Calculations on the 1L MoS$_{2}$/Al$_{0.8}$Ca$_{0.2}$O$_{1.02}$N$_{0.25}$ interface with dielectric-dependent PBE0 (remark: a learned potential made the glass; this method failed its lab check) yield a calculated E$_{g}$,ins of 5.648 eV.